Calculated properties

With r²SCAN, we obtain for Al4Au2Sr3 (space group C2/m) a number of 5d electrons per gold atom in filled states of 9.6, a gold 5d band centre (filled states only, Fermi level at zero) of -5.27 eV, a number of 3p electrons per aluminum atom in filled states of 2.7 and an aluminum 3p band centre (filled states only, Fermi level at zero) of -2.13 eV. Calculations on C10H8Br4CdN2 (space group P2_1/c) with r²SCAN+rVV10 yield a number of 2p electrons per nitrogen atom in filled states of 3.6, a centre of gravity of the occupied N 2p states with respect to the top of the valence band of -4.30 eV, a number of 1s electrons per hydrogen atom in filled states of 0.7, a centre of gravity of the occupied H 1s states with respect to the top of the valence band of -6.01 eV, a number of 4d electrons per cadmium atom in filled states of 10 and a centre of gravity of the occupied Cd 4d states with respect to the top of the valence band of -6.78 eV. Calculations on O3Y2 (space group Pbca) with r²SCAN yield a number of 4d electrons per yttrium atom in filled states of 1.2, a centre of gravity of the occupied Y 4d states with respect to the top of the valence band of -1.92 eV, a number of 2p electrons per oxygen atom in filled states of 4.9 and a centre of gravity of the occupied O 2p states with respect to the top of the valence band of -1.30 eV. With r²SCAN, we obtain for Ga4La2Y (space group Immm) a number of 4s electrons per gallium atom in filled states of 1.0, a gallium 4s band centre (filled states only, Fermi level at zero) of -6.39 eV, a number of 4p electrons per gallium atom in filled states of 2.3 and a gallium 4p band centre (filled states only, Fermi level at zero) of -2.16 eV.